At the r²SCAN level, LiNbO3-type LiOsO3 (space group R3c) shows a rms displacement at 298 K (Li, c) of 0.144 Å, a rms displacement at 298 K (Li, perpendicular to c) of 0.098 Å, a rms displacement at 298 K (Os, c) of 0.048 Å, a rms displacement at 298 K (Os, perpendicular to c) of 0.047 Å, a rms displacement at 298 K (O, c) of 0.075 Å and a rms displacement at 298 K (O, perpendicular to c) of 0.070 Å. At the r²SCAN level, Ba2VN3 (space group Cmce) shows a rms displacement at 298 K (N, a) of 0.110 Å, a rms displacement at 298 K (N, b) of 0.107 Å and a rms displacement at 298 K (N, c) of 0.090 Å. At the r2SCAN+U+rVV10 level, MoF5 (space group Pbcm) shows a rms displacement at 298 K (Mo, a) of 0.148 Å, a rms displacement at 298 K (Mo, b) of 0.135 Å, a rms displacement at 298 K (Mo, c) of 0.134 Å, a rms displacement at 298 K (F, a) of 0.201 Å, a rms displacement at 298 K (F, b) of 0.193 Å and a rms displacement at 298 K (F, c) of 0.175 Å. According to r²SCAN, Sr3ScIrO6 (space group R-3c) has a rms displacement at 298 K (O, c) of 0.075 Å and a rms displacement at 298 K (O, perpendicular to c) of 0.083 Å. According to r²SCAN, PdGaCrO6 (space group P42nm) has a rms displacement at 298 K (Pd, c) of 0.045 Å, a rms displacement at 298 K (Pd, perpendicular to c) of 0.049 Å, a rms displacement at 298 K (Ga, c) of 0.054 Å, a rms displacement at 298 K (Ga, perpendicular to c) of 0.066 Å, a rms displacement at 298 K (Cr, c) of 0.051 Å and a rms displacement at 298 K (Cr, perpendicular to c) of 0.062 Å. At the r²SCAN level, AgGa3As2Se2 (space group P-4m2) shows a rms displacement at 298 K (Se, c) of 0.104 Å and a rms displacement at 298 K (Se, perpendicular to c) of 0.119 Å. According to r²SCAN, Ni3Sn (space group P63/mmc) has a rms displacement at 298 K (Ni, c) of 0.072 Å, a rms displacement at 298 K (Ni, perpendicular to c) of 0.077 Å, a rms displacement at 298 K (Sn, c) of 0.069 Å and a rms displacement at 298 K (Sn, perpendicular to c) of 0.065 Å. According to r²SCAN, Ca2MgSbO6 (space group P21/c) has a rms displacement at 298 K (Ca, a) of 0.089 Å, a rms displacement at 298 K (Ca, b) of 0.085 Å, a rms displacement at 298 K (Ca, c) of 0.094 Å, a rms displacement at 298 K (Mg, a) of 0.080 Å, a rms displacement at 298 K (Mg, b) of 0.078 Å and a rms displacement at 298 K (Mg, c) of 0.075 Å. At the r²SCAN level, α-RbN3 (space group I4/mcm) shows a rms displacement at 298 K (Rb, c) of 0.146 Å, a rms displacement at 298 K (Rb, perpendicular to c) of 0.157 Å, a rms displacement at 298 K (N, c) of 0.194 Å and a rms displacement at 298 K (N, perpendicular to c) of 0.153 Å. According to r²SCAN, LiYSeS (space group R3m) has a rms displacement at 298 K (S, c) of 0.096 Å and a rms displacement at 298 K (S, perpendicular to c) of 0.095 Å. According to r²SCAN, CaBi(BO3)2 (space group R-3) has a rms displacement at 298 K (O, c) of 0.118 Å and a rms displacement at 298 K (O, perpendicular to c) of 0.090 Å. According to r²SCAN, olivine-type Na2ZnCl4 has a rms displacement at 298 K (Na, a) of 0.182 Å, a rms displacement at 298 K (Na, b) of 0.175 Å, a rms displacement at 298 K (Na, c) of 0.169 Å, a rms displacement at 298 K (Zn, a) of 0.163 Å, a rms displacement at 298 K (Zn, b) of 0.163 Å and a rms displacement at 298 K (Zn, c) of 0.130 Å. According to r²SCAN, NaInO2 (space group R-3m) has a rms displacement at 298 K (Na, c) of 0.091 Å, a rms displacement at 298 K (Na, perpendicular to c) of 0.103 Å, a rms displacement at 298 K (In, c) of 0.075 Å, a rms displacement at 298 K (In, perpendicular to c) of 0.059 Å, a rms displacement at 298 K (O, c) of 0.079 Å and a rms displacement at 298 K (O, perpendicular to c) of 0.074 Å. According to r2SCAN+rVV10, mixed-valence perovskite CsAuCl3 has a rms displacement at 298 K (Cs, c) of 0.182 Å, a rms displacement at 298 K (Cs, perpendicular to c) of 0.175 Å, a rms displacement at 298 K (Au, c) of 0.121 Å, a rms displacement at 298 K (Au, perpendicular to c) of 0.128 Å, a rms displacement at 298 K (Cl, c) of 0.165 Å and a rms displacement at 298 K (Cl, perpendicular to c) of 0.167 Å. At the r²SCAN level, Rb2Gd4Cu4S9 (space group C2/m) shows a rms displacement at 298 K (Rb, a) of 0.122 Å, a rms displacement at 298 K (Rb, b) of 0.119 Å, a rms displacement at 298 K (Rb, c) of 0.142 Å, a rms displacement at 298 K (Gd, a) of 0.089 Å, a rms displacement at 298 K (Gd, b) of 0.079 Å and a rms displacement at 298 K (Gd, c) of 0.084 Å. At the r²SCAN level, Ca2RhNbO6 (space group P21/c) shows a rms displacement at 298 K (Ca, a) of 0.082 Å, a rms displacement at 298 K (Ca, b) of 0.079 Å, a rms displacement at 298 K (Ca, c) of 0.085 Å, a rms displacement at 298 K (Rh, a) of 0.050 Å, a rms displacement at 298 K (Rh, b) of 0.048 Å and a rms displacement at 298 K (Rh, c) of 0.050 Å.